Calculated properties

crystal  case  functional  remark  log10(equilibrium coverage) of the molecularly adsorbed species at 250 °C, as a fraction of sites and with reactions neglected
methylated amorphous SiO2 (a model of SiOCH), with 2.8 Si-CH3 and 1.4 OH per nm²  bis(acetylacetonato)dicarbonylruthenium adsorbed, 1.45 nm² cell, gas at 10 Pa  transition-state theory on optB88-vdW//r²SCAN+rVV10  not checked against measurements; one patch of a glass that a learned potential made; the slab may have a lower form  -3.6